At the HSE06 level, an In DB (neighbors: 2 P, 1 O) near the HfO2/InP(001) interface (In-terminated InP) (0.9 Å into the InP from interface 2, the lower cation-terminated (001) face of InP against HfO2, total charge +1, reaction: In-H + H on an anion → bare In + H2) (remark: one path at one site in one model; not checked against measurements) shows an initial-state energy relative to an isolated neutral dangling bond, gas-phase H2 and a hole at the valence-band maximum of InP of -1.24 eV, a transition state (TS) energy with the zero set at the non-interacting neutral dangling bond, gas-phase H2 and InP valence-band-edge hole of -1.15 eV and an energy of the final state with respect to the bare neutral dangling bond, a free H2 molecule and a hole at the InP valence band maximum of -1.89 eV.